Q: What does GGA-PBEsol give for wurtzite BP?
A: The calculated band-gap energy is 0.82 eV.
Experimentally, BP (F-43m) has a band gap of 2.0 eV (298 K).

Q: What does rev-vdW-DF2 give for Hf2Zr2S3Se5 [P3m1] (remark: doubtful: the gap is so narrow that the bands may be crossed or inverted)?
A: The calculated band-gap energy is 0.13 eV.

Task: estimate the HISS result for HfZrV2Ge2 [I4mm].
Answer: calculated band-gap energy 0.00 eV

Q: What does rVV10 give for Nb2MoS5Se [Cm]?
A: The calculated band-gap energy is 0.00 eV.